First-principles data

Task: estimate the r2SCAN result for YNi2Al2 in P4/nmm.
Answer: interband ε2 (3 eV) 7.7 and interband ε2 (5 eV) 6.4

Task: estimate the r2SCAN result for MnCoPtZn in F-43m.
Answer: interband ε2 (0.5 eV) 43, interband ε2 (0.75 eV) 23, interband ε2 (1 eV) 35, interband ε2 (1.25 eV) 29, interband ε2 (1.5 eV) 28 and interband ε2 (2 eV) 23

Q: What does r2SCAN give for Y4ON3 in Pm-3m?
A: The interband ε2 (3 eV) is 2.4 and the interband ε2 (5 eV) is 3.4.

Task: estimate the r2SCAN result for Na2HfReO6 in I4/m.
Answer: interband ε2 (0.5 eV) 1.3, interband ε2 (0.75 eV) 0.45, interband ε2 (1 eV) 0.19, interband ε2 (1.25 eV) 0.06, interband ε2 (1.5 eV) 0.01 and interband ε2 (2 eV) 0.00